First-principles data

Task: estimate the rev-vdW-DF2 result for GeSnS2 in P4mm (at 8 GPa).
Answer: unit cell dimension a 4.593 Å, cell length c 3.688 Å, theoretical density 5.453 g/cc, ⟨dNN⟩ 2.564 Å, shortest S–X distance (X in the first shell) 2.522 Å and longest S–neighbour distance in the first coordination sphere 2.691 Å

Q: What does r2SCAN+D3(BJ) give for SnSb2O4 in R-3m?
A: The ΔEf is -0.81 eV atom⁻¹.